DFT results

crystal & space group & system & theory & remark & result \\
\hline
MgInBr3 & Pnma & neutral In-on-Mg antisite, 40-atom cell & DFT (LDA) & doubtful & total spin moment m$_s$ of the cell 0.317 μB; highest spin magnetic moment among all atomic sites 0.114 μB \\
Hf3Cr2Mn7 & C2/m & neutral Hf vacancy (16-fold site), 36-atom cell & DFT-PBEsol & doubtful & total spin moment m$_s$ of the cell 0.000 μB \\